Calculated properties

InGaZnO₄ (amorphous, low density, 5.24 g/cm³), Zn atom (bonded to 4 O; 3.51 Å from the defect) at interstitial H (charge -1; as H on metal; nearest metals Ga at 1.6 Å, Ga at 1.8 Å, Ga at 2.6 Å, Zn at 2.7 Å and Zn at 3.4 Å) / HSE06 on r²SCAN geometries (remark: such values missed their lab check; a learned potential made the glass; usually not the lowest form at this charge) / ⁶⁷Zn quadrupole coupling C_Q (eQV_zz/h) -24.7 MHz